We ran LC-ωPBE-D3(BJ)/SMD//B3LYP-D4 with no outer waters on the aqueous conversion of [Ru(C4H4O6)(H2O)3] (octahedral, singlet, ligand bound by 1 alcohol OH and 2 carboxyl O, protonated at alcohol O and coordinated alcohol O) to [Ru(C4H4O6)(H2O)5] (octahedral, singlet, ligand bound by 1 carboxyl O, protonated at alcohol O ×2) (balanced by liquid water; ligand, in any protonation state: L-tartrate) (remark: not checked against measurements) and found that its ΔG°(25 °C) is 9.8 kJ/mol.